Task: estimate the optPBE-vdW result for an In substitutional on Sn (In(Sn)) (site 2 of 2) in PbSn₂HgTe₄ in P2/m (12.5% In-doped).
Answer: mean density of states in a window of roughly ±0.4 eV centred on E_F 0.375 states/eV per atom

Q: What does MGGAC give for the Ta₂BP (11-20) surface in P6₃/mmc (8.3 Å thick layer)?
A: The mean density of states in a window of roughly ±0.2 eV centred on E_F is 0.469 states/eV per atom.

Q: What does rev-vdW-DF2 give for the CsIBr₂ (11-20) surface in R-3m (9.6 Å thick layer)?
A: The ionization potential (IP) is 5.90 eV.

Task: estimate the DFT-PBEsol result for the wurtzite BP (10-10) surface (8.3 Å thick layer).
Answer: ionization potential (IP) 5.11 eV

Task: estimate the r²SCAN+D4 result for an In substitutional on B (In(B)) (3-fold site) in LaB₃O₆ in C2/c (1 out of 12) (remark: doubtful: the cell isn't fully relaxed).
Answer: substitutional energy 4.15 eV

Task: estimate the DFT-PBEsol result for Hg substituting for Ga in Ga2MnWO8 in Cmmm (1 in 8).
Answer: maximum site-projected spin moment 2.436 μB

Task: estimate the BEEF-vdW result for a Ti substitutional on vanadium (Ti(V)) (5-fold site) in V₄N₃ in I4/mmm (1 out of 20) (remark: doubtful: it includes the strain energy of another functional's geometry).
Answer: substitutional energy -1.19 eV

Task: estimate the DFT (r2SCAN) result for the TiWNi₂Si₂ (010) surface in P2₁/m (5.4 Å thick layer).
Answer: workfunction 4.81 eV

Q: What does r²SCAN+rVV10 give for Cu₂W₂O₇ in P-1 (remark: doubtful: it includes the strain energy of another functional's geometry)?
A: The ΔH_f is -1.77 eV atom⁻¹.

Q: What does hybrid DFT (HSE06) give for the Pd₃Ni (100) surface in I4/mmm (3.8 Å thick layer)?
A: The calculated band gap is 0.00 eV.

Task: estimate the hybrid DFT (HSE06) result for MnFeCo3Ni2Pd in P-1 (remark: doubtful: it includes the strain energy of another functional's geometry).
Answer: ΔH_f -0.18 eV atom⁻¹

Q: What does HLE16 give for Cs₂Pt₂NiSe₄ in Fmmm (remark: doubtful)?
A: The average high-frequency dielectric constant is 5.834 and the long-wavelength refractive index n_∞ averaged over polarisation directions is 2.416.

Task: estimate the hybrid DFT (HSE06) result for MgRh₂Ni in I-4m2 (remark: doubtful: the average over energy may be far from the value at the Fermi level itself, and can even change the other way).
Answer: mean density of states in a window of roughly ±0.4 eV centred on E_F 0.584 states/eV per atom

Q: What does DFT-PBEsol give for a two-dimensional structure of CrCl₃?
A: The ionization potential (IP) is 6.48 eV.

Task: estimate the hybrid DFT (HSE06) result for the (010) surface of Cd3Se2Te in Fdd2 (13.2 Å film).
Answer: calculated minimum vertical band gap 1.946 eV

Task: estimate the DFT (r2SCAN) result for Rh₂NiInC in P4/mmm.
Answer: bulk modulus B 223 GPa

Q: What does DFT-PBEsol give for Li₄MgZnCd₂As₄ in I-42m?
A: The directionally averaged hole effective mass (harmonic mean) is 0.118 m_e, the G_VRH is 35.84 GPa, the E_Hill is 87.84 GPa, the ω_max(Γ) of the simulation cell is 353.4 1/cm, the ΔE_mix vs. P-4m2 Li₂MgCdAs₂ and P-4m2 Li₂ZnCdAs₂ is 1.869 meV per atom and the Poisson's ratio (Hill) is 0.226.

Q: What does DFT (r2SCAN) give for the BaI₂O₆ (010) surface in C2/c (7.9 Å thick layer)?
A: The ionization potential (IP) is 6.92 eV.

Task: estimate the N12 result for the Ta₃S₄ (0001) surface in P6₃/m (8.3 Å thick layer).
Answer: mean density of states in a window of roughly ±0.2 eV centred on E_F 0.599 states/eV per atom

Q: What does BEEF-vdW give for Sr₂ScO₃Cl in P4/nmm?
A: The CBM effective mass is 0.53 m_e.

Task: estimate the HSE03 result for MgIrGe in P4/nmm.
Answer: calculated band gap 0.00 eV

Task: estimate the DFT (r2SCAN) result for a Hf substitutional on Nb (Hf(Nb)) in Nb₂CSi in P6₃/mmc (1 out of 16).
Answer: unit-cell edge length a 3.229 Å, unit-cell parameter c 12.40 Å, average distance from the impurity site to the 3 nearest atoms 2.245 Å and atomic volume change ΔΩ/Ω_0 0.602 %

Q: What does hybrid DFT (HSE06) give for a neutral Hf vacancy defect (v(Hf)) (site 1 of 3) in a sheet of Hf₃ZrS₂Se₆ (36 atoms per supercell) (remark: doubtful: the cell, or its vacuum, may be too small for this result)?
A: The calculated max. energy gap near E_F is 1.501 eV.

Q: What does vdW-DF-C09 give for F substituting for O (site 2 of 3) in Ni3V2O8 in Cmce (1 in 16)?
A: The cell spin magnetic moment is 11 μB and the maximum site-projected spin moment is 1.458 μB.

Task: estimate the HSEsol+SOC result for Pb2Cd2S3Te in Cm.
Answer: calculated minimum vertical band gap 1.154 eV and directionally averaged hole effective mass (harmonic mean) 0.512 m_e

Task: estimate the DFT (LDA) result for a sheet of MnFeS2 in P-4m2 (1 layer).
Answer: net magnetic moment μ 0.29 μ_B/atom

Task: estimate the DFT (r2SCAN) result for a Te substitutional on Br (Te(Br)) in Li₂ClBr in P-4m2 (1 out of 8).
Answer: cell spin magnetic moment 0.999 μB and maximum site-projected spin moment 0.443 μB

Q: What does DFT-PBEsol give for LaOH in R-3m?
A: The volume is 15.3 Å³/atom.

Task: estimate the MACE-MPA-0 (machine-learned potential) result for a Si substitutional on As (Si(As)) in CsMg₄P₂As in P4/mmm (1 out of 4).
Answer: substitutional energy 1.68 eV

Task: estimate the DFT (r2SCAN) result for a Si substitutional on P (Si(P)) (site 2 of 3) in Al₇P₃AsSb₃ in R3m (1 out of 9).
Answer: unit-cell edge length a 4.093 Å, unit-cell parameter c 71.18 Å, average distance from the impurity site to the 4 nearest atoms 2.448 Å and atomic volume change ΔΩ/Ω_0 0.428 %

Task: estimate the PET-MAD-S 1.6 (machine-learned potential) result for the (100) surface of Pd7InSb2 in I4/mmm (8.0 Å film).
Answer: surface energy 1.17 J/m^2

Task: estimate the hybrid DFT (HSE06) result for the CuInSn (11-20) surface in R-3m (8.9 Å thick layer).
Answer: workfunction 4.24 eV